DFT results

1. bare copper(111) versus amorphous HfO$_{2}$, OH coverage 6.7 nm⁻², initial uptake of methoxo(methyl)bis(methylcyclopentadienyl)hafnium after the inhibitor bis(dimethylamino)dimethylsilane (100 Pa; a layer with a one-molecule gap in each cell wherever it stays), P$_{prec}$ = 10 Pa: transition-state theory on r2SCAN+rVV10 (no better than guessing on published processes) (remark: this method missed its lab check on sticking probabilities; first steps on ideal surfaces, not a film's selectivity; one patch of a glass that a learned potential made; the limits are for a further step that takes 1 s or no time; this approach missed its lab check on selectivity; uptake on Cu(111) may be too high; uptake on HfO2 is rough) minimum log10 ratio of the uptake rate on Cu(111) to that on HfO$_{2}$ at 150 °C -5.3, minimum log10 ratio of the uptake rate on Cu(111) to that on HfO$_{2}$ at 250 °C 0.5, minimum log10 ratio of the uptake rate on Cu(111) to that on HfO$_{2}$ at 350 °C 0.8, upper bound for the uptake rate on Cu(111) relative to that on HfO$_{2}$, as log10, at 150 °C 5.8, upper bound for the uptake rate on Cu(111) relative to that on HfO$_{2}$, as log10, at 250 °C 5.6, upper bound for the uptake rate on Cu(111) relative to that on HfO$_{2}$, as log10, at 350 °C 5.0